Simulation summary

compound  space group  theory  result
CsRbBe2As2  Cm  r2SCAN+rVV10  NN Be–As separation 2.21 angstrom; NN Cs–Be separation 3.42 angstrom; NN Rb–Be separation 3.44 angstrom
Ca2MgPt2Al3  Cm, #8  DFT (r2SCAN)  NN Pt–Al separation 2.53 angstrom; NN Mg–Pt separation 2.67 angstrom; NN Ca–Pt separation 2.85 angstrom